First-principles data

| Crystal | Symmetry | System | Theory | Result | expt. |
|---|---|---|---|---|---|
| Al<sub>2</sub>FeZnTe<sub>6</sub> | R-3m, #166 | - | r2SCAN+rVV10 | volume 28.4 Å3/atom | - |
| Co9Al | P4/m | - | r2SCAN | volume 11.2 Å3/atom | - |
| VSiF<sub>7</sub> | P-1, #2 | - | r2SCAN+U+rVV10 | formation energy per atom -3.26 eV/atom | - |
| Au<sub>4</sub>Ag<sub>2</sub>Ra | I4/mmm, #139 | - | r2SCAN | formation energy per atom -0.30 eV/atom | - |
| orthorhombic Cu<sub>3</sub>Ge | - | ISPIN = 1 | r2SCAN+rVV10 | mass density 8.95 g/cm3; E<sub>coh</sub> 4.11 eV/atom; electronic DOS g(E<sub>F</sub>) 0.259 per eV per atom | - |
| ScLiO<sub>2</sub> | R-3m, #166 | - | r2SCAN | mass density 3.44 g/cm3; E<sub>compound</sub> − E<sub>competing</sub> phases 44 meV per atom; E<sub>coh</sub> 6.03 eV/atom | - |
| MnSiO4 | I41md | - | HSE06 | elastic modulus E at the HSE06 level 442 GPa; shear modulus calculated with the HSE06 hybrid functional 178 GPa; K<sub>0</sub> 283 GPa | - |
| GaAg | Pm-3m, #221 | ISPIN = 1 | r2SCAN+rVV10 | formation energy per atom 0.13 eV/atom | - |
| PtVO2 | C2/m | - | r2SCAN+U | mass density 9.56 g/cm3; E<sub>compound</sub> − E<sub>competing</sub> phases 197 meV per atom; electronic DOS g(E<sub>F</sub>) 0.39 per eV per atom | - |
| Fe<sub>4</sub>ThSi | P3m1, #156 | - | r2SCAN | B<sub>0</sub> 119 GPa | - |
| (211)-oriented B2 MnV surface | - | - | r2SCAN | E<sub>vac</sub> − E<sub>F</sub> 3.93 eV | - |
| Zn<sub>2</sub>Ni<sub>4</sub>VTiSb<sub>4</sub> | P-42m, #111 | - | r2SCAN | mass density 7.73 g/cm3; E<sub>compound</sub> − E<sub>competing</sub> phases 12 meV per atom; E<sub>coh</sub> 3.78 eV/atom; electronic DOS g(E<sub>F</sub>) 0.47 per eV per atom | - |
| La2Fe3Sn5 | I-42m | - | r2SCAN | net spin moment 0.00 Bohr magnetons per atom | - |
| HfCoYN<sub>3</sub> | C2/m, #12 | - | r2SCAN | mass density 8.98 g/cm3; E<sub>compound</sub> − E<sub>competing</sub> phases 39 meV per atom; E<sub>coh</sub> 6.28 eV/atom; electronic DOS g(E<sub>F</sub>) 0.16 per eV per atom | - |
| Ir<sub>2</sub>CaAs<sub>2</sub> | I4/mmm, #139 | - | r2SCAN | formation energy per atom -0.63 eV/atom | - |
| (11-1)-oriented Nb<sub>5</sub>HfC<sub>4</sub> surface | C2/m, #12 | - | r2SCAN | E<sub>vac</sub> − E<sub>F</sub> 3.37 eV | - |
| GaIrFe | Imm2, #44 | - | r2SCAN with spin-orbit coupling in second variation | orbital magnetic moment of the most magnetic atom (r2SCAN) 0.053 Bohr magnetons | - |
| ZrV2S5 | P-1 | - | r2SCAN+rVV10 | theoretical smallest direct band-gap energy E<sub>g</sub>,dir 0.19 eV | - |
| Ti2TaC | P21/m | - | r2SCAN | net spin moment 0.00 Bohr magnetons per atom | - |
| Ta3Si | P42/n | - | r2SCAN | formation energy per atom -0.48 eV/atom | formation enthalpy = -37 kcal/mol (298 K) |
| Al2VO4 | Imma | - | HSE06 | volume 9.7 Å3/atom | - |
| MoScSbO<sub>6</sub> | Pna2<sub>1</sub>, #33 | - | r2SCAN+rVV10 | net spin moment 0.00 Bohr magnetons per atom | - |
| Al<sub>2</sub>N | P3m1, #156 | - | r2SCAN | formation energy per atom -0.96 eV/atom | - |
| VMnMgO<sub>4</sub> | Imma, #74 | - | r2SCAN+U | mass density 4.24 g/cm3; E<sub>compound</sub> − E<sub>competing</sub> phases -9 meV per atom | - |